monoclinic GeNiSiTa [Pm, No. 6] by DFT-PBE => density of states within about 0.2 eV of the Fermi level 0.452 states/eV per atom
tetragonal NPTi2 [P4/mmm, No. 123] by DFT-PBE => density of states within about 0.2 eV of the Fermi level 0.580 states/eV per atom, mean Fermi velocity 5.166 10⁵ m/s
Ni4GeSi3 [Pm], -1% uniaxial strain along [010] by DFT-PBEsol => density of states within about 0.2 eV of the Fermi level 0.285 states/eV per atom, energy relative to the unstrained cell 0.542 meV/atom, uniaxial stress, positive in tension -1.010 GPa
cubic HgIr4Zr [F-43m, No. 216], same cell size and shape as ZrIr4In by DFT-PBE => density of states within about 0.2 eV of the Fermi level 0.900 states/eV per atom
NbSe2, nanosheet, under an in-plane biaxial strain of -1.5% by DFT-PBE => density of states within about 0.2 eV of the Fermi level 0.889 states/eV per atom, energy relative to the unstrained cell 6.333 meV/atom, mean in-plane stress, positive in tension -1.890 N/m
monoclinic Ag5Au3 [Pm, No. 6], under uniaxial strain of -2% in the [100] direction by DFT-PBEsol => density of states within about 0.2 eV of the Fermi level 0.275 states/eV per atom, energy relative to the unstrained cell 1.792 meV/atom, uniaxial stress, positive in tension -1.575 GPa
trigonal N3Sc2Y [P-3m1, No. 164], +2% isotropic strain within the (10-10) plane by DFT (LDA) => density of states within about 0.2 eV of the Fermi level 0.030 states/eV per atom
BeAu2 [I4/mmm] by DFT (LDA) => density of states within about 0.2 eV of the Fermi level 0.249 states/eV per atom, mean Fermi velocity 11.05 10⁵ m/s
L10 PdZn [P4/mmm] by revPBE => density of states within about 0.2 eV of the Fermi level 0.212 states/eV per atom, mean Fermi velocity 10.50 10⁵ m/s
monoclinic MoS5Zr [Pm, No. 6] by DFT-PBEsol (remark: doubtful: the cell's symmetry or starting geometry may have kept it from a lower structure) => density of states within about 0.2 eV of the Fermi level 0.394 states/eV per atom
AlBAs2 [P-6m2] by TPSS (remark: doubtful) => density of states within about 0.2 eV of the Fermi level 0.048 states/eV per atom
orthorhombic Cu2Pt [Immm, No. 71] by SCAN => density of states within about 0.2 eV of the Fermi level 0.399 states/eV per atom, mean Fermi velocity 6.613 10⁵ m/s